Simulation summary

BSe in R-3m, +1.6% biaxial strain in the (0001) plane, other dimensions held
functional: r²SCAN+D3(BJ)
remark: doubtful: a control may not isolate what it is meant to, or may not be quite as described; without LO-TO splitting
ω_max(Γ): 1040 cm-1

Ca3CuAl3Sn2 in P-62m
functional: DFT (PBEsol)
remark: without LO-TO splitting
ω_max(Γ): 301 cm-1